First-principles data

At the r2SCAN+rVV10 level, a near-interface Si dangling bond backed by three O, SiO2 on Si0.75Ge0.25(110) strained to Si (4.3 Å into the amorphous SiO2 from interface 2, total charge 0, reaction: Si• + H2O → Si-OH + H) (remark: one path at one site in one model; an end point may not be fully relaxed; r2SCAN's zero-point terms may not suit the hybrids; not checked against measurements) shows an energy of the transition state relative to the neutral dangling bond alone and H2O in the gas of -0.20 eV.